DFT results

[PET-OMat-S (machine-learned potential)] rammelsbergite (nickel diarsenide) (Pnnm): formation energy from the elements = -0.26 eV/atom